Within r²SCAN+rVV10, RuCp2 adsorbed on bare NiSi(010), in the setting Pnma, whose b is the shortest axis (0.89 intact molecules per nm²) (remark: the thin slab distorts; the surface is metastable, as it has a lower form; at best metastable, as a reacted form is lower in r2SCAN+rVV10) is found to have a total Bader charge summed over the adsorbate atoms, net of nuclear charge of 0.05 e and a work function change upon adsorption of -0.96 eV. Within rev-vdW-DF2, CH2OH adsorbed on Mo(110) precovered with 10.7 F per nm² (1.12 nm² cell) (remark: the layer rearranges into a higher form than its reference, and a lower one may exist; the layer has a lower arrangement that the search missed) is found to have a q_Bader(ads) of -0.24 e, an adsorption-induced work function change of -0.21 eV and an ω_max of the adsorbate (harmonic) of 3303 cm-1. SiMe2(NMe2)2 adsorbed on bare Ti(0001) (0.84 intact molecules per nm²) was studied in r²SCAN+rVV10 (remark: the slab's magnetism is unchecked; the slab's magnetism is probably much exaggerated; at best metastable, as a reacted form is lower in r2SCAN+rVV10; some Bader basins are ill defined), where its total Bader charge summed over the adsorbate atoms, net of nuclear charge equals -0.28 e. CCHCHC adsorbed on the Ru (0001) facet was studied in rev-vdW-DF2, where its q_Bader(ads) equals -0.99 e, its work function shift on adsorption at 1 adsorbate per 1.02 nm² equals -0.34 eV and its ω_max of the adsorbate (harmonic) equals 3058 cm-1. ZrBr2 adsorbed on Si-terminated ZrSi2(021) (axes c < a < b) was studied in rev-vdW-DF2, where its q_Bader(ads) equals 0.41 e, its work function shift on adsorption at 1 adsorbate per 0.92 nm² equals 0.33 eV and its ω_max of the adsorbate (harmonic) equals 274 cm-1. Within rev-vdW-DF2, TiCl4 adsorbed on Si-terminated C54-TiSi2(111) precovered with 10.3 Cl per nm² (1.36 nm² cell) (remark: the surface itself rearranges; the layer rearranges into a lower form than its reference; it may split as it lands; may include a further rebuilding of the surface) is found to have a q_Bader(ads) of 0.00 e, an adsorption-induced work function change of -0.04 eV and an ω_max of the adsorbate (harmonic) of 491 cm-1. pyrrole adsorbed on dried amorphous SiO2, with strained, exposed Si and 1.4 free OH per nm² (0.69 intact molecules per nm²) was studied in r²SCAN+rVV10 (remark: one small patch, and a learned potential made the glass; the surface is metastable, as it has a lower form), where its total Bader charge summed over the adsorbate atoms, net of nuclear charge equals 0.14 e and its vacuum level shift ΔE_vac due to adsorption equals -0.94 eV. SiH2N(C(CH3)(NCH(CH3)2))(CH(CH3)2) on Si-terminated NiSi2(111) was studied in rev-vdW-DF2, where its q_Bader(ads) equals -0.31 e, its work function shift on adsorption at 1 adsorbate per 1.54 nm² equals -1.27 eV and its ω_max of the adsorbate (harmonic) equals 3123 cm-1. Within r²SCAN+rVV10, AlCl3 on the fully Ge–Cl terminated Ge(111) surface (0.80 intact molecules per nm²) is found to have a total Bader charge summed over the adsorbate atoms, net of nuclear charge of 0.02 e and a vacuum level shift ΔE_vac due to adsorption of 0.55 eV. SiMe3(NHSiMe3) adsorbed on amorphous Si2N2O with 1.7 NH2, 3.4 OH and 3.4 NH per nm² (coverage 0.85 per nm², intact) was studied in r²SCAN+rVV10 (remark: one small patch, and a learned potential made the glass; the surface is metastable, as it has a lower form), where its total Bader charge summed over the adsorbate atoms, net of nuclear charge equals 0.03 e and its vacuum level shift ΔE_vac due to adsorption equals -0.08 eV. Ta(NMe2)5 adsorbed on hydroxylated rutile SnO2(110), with 4.7 terminal OH and 4.7 bridging OH per nm² (0.78 intact molecules per nm²) was studied in r²SCAN+rVV10 (remark: the gap nearly closes, so it's sensitive to the cell and method), where its total Bader charge summed over the adsorbate atoms, net of nuclear charge equals 0.21 e and its vacuum level shift ΔE_vac due to adsorption equals -0.96 eV. Within r²SCAN+rVV10, Si(nPr)(OMe)3 adsorbed on Si0.5Ge0.5(100)-(2×1), with one H on each dimer atom (0.41 intact molecules per nm²) (remark: one random arrangement of the alloy) is found to have a total Bader charge summed over the adsorbate atoms, net of nuclear charge of -0.03 e and a vacuum level shift ΔE_vac due to adsorption of -0.24 eV.